DFT results

[DD-PBE0 on HSE06 geometries] 3C-SiC, iron substituting for silicon, 3C polytype, charge 0, spin 2, about C3v symmetry, nucleus: Si with 4 C at 1.88 to 1.90 Å, 3.09 Å from the atom with the most spin, mean of 3 alike (remark: may be spin-contaminated; the isotropic part lacks core polarization): ²⁹Si a_iso = -8.49 MHz, A_dip(²⁹Si) (A∥ = A_iso + 2A_dip) = -0.76 MHz
[PBEsol on HSE06 geometries] Si, tungsten on a lattice site, charge -1, spin 1/2, about D2d symmetry, nucleus: Si with 4 Si at 2.35 to 2.36 Å, 3.87 Å from the atom with the most spin, mean of 4 alike (remark: the isotropic part lacks core polarization): ²⁹Si a_iso = -48.6 MHz, A_dip(²⁹Si) (A∥ = A_iso + 2A_dip) = -2.40 MHz
[PBEsol on HSE06 geometries] zinc-blende SiGe, cobalt substituting for silicon, an ordered alloy, charge 0, spin 1/2, about C3v symmetry, nucleus: Si with 4 Ge at 2.39 to 2.40 Å, 3.92 Å from the atom with the most spin, mean of 3 alike (remark: another electronic state than HSE06's; may be spin-contaminated; the isotropic part lacks core polarization): ²⁹Si a_iso = -5.05 MHz, A_dip(²⁹Si) (A∥ = A_iso + 2A_dip) = -0.73 MHz
[r²SCAN on HSE06 geometries] ZrSiO4 (I41/amd), La on Zr's site next to a vacancy of O, charge -2, spin 1/2, about Cs symmetry, nucleus: Si with 3 O at 1.69 to 1.72 Å, 3.03 Å from the atom with the most spin (remark: the isotropic part lacks core polarization): ²⁹Si a_iso = -98.8 MHz, A_dip(²⁹Si) (A∥ = A_iso + 2A_dip) = -9.75 MHz
[PBEsol on HSE06 geometries] alpha-quartz SiO2, complex formed by carbon substituting for silicon and sulfur substituting for oxygen, charge -1, spin 1/2, about C1 symmetry, nucleus: Si with 4 O at 1.60 to 1.62 Å, 2.92 Å from the atom with the most spin (remark: a lower, rearranged state exists; the isotropic part lacks core polarization): ²⁹Si a_iso = -42.1 MHz, A_dip(²⁹Si) (A∥ = A_iso + 2A_dip) = -3.38 MHz
[PBEsol on HSE06 geometries] hafnon (HfSiO4), silicon vacancy defect, charge +2, spin 2, about Cs symmetry, nucleus: Si with 5 O at 1.65 to 1.86 Å, part of the defect, 3.28 Å from the atom with the most spin (remark: a lower, rearranged state exists; the state is in doubt; the isotropic part lacks core polarization): ²⁹Si a_iso = 9.60 MHz, A_dip(²⁹Si) (A∥ = A_iso + 2A_dip) = -0.09 MHz
[HSE06 hybrid DFT] Si2N2O (Cmc21), Bi on Si's site, charge 0, spin 1/2, about C1 symmetry, nucleus: Si with 1 O at 1.63 Å and 3 N at 1.68 to 1.72 Å, 4.67 Å from the atom with the most spin (remark: the isotropic part lacks core polarization): ²⁹Si a_iso = 9.28 MHz, A_dip(²⁹Si) (A∥ = A_iso + 2A_dip) = -0.66 MHz